With r2SCAN meta-GGA, we obtain for intermetallic LaHg2 (space group P6/mmm) a net magnetization of 0.08 μ_B/atom.